formula	space group	method	result
Cd₃MnTe₄	No. 25	r²SCAN+rVV10	flatness of the equilibrium crystal shape 1.07
Bi₂SiO₅	No. 36	r²SCAN+rVV10	flatness of the equilibrium crystal shape 1.046; weighted surface energy of the Wulff shape 1.01 J/m2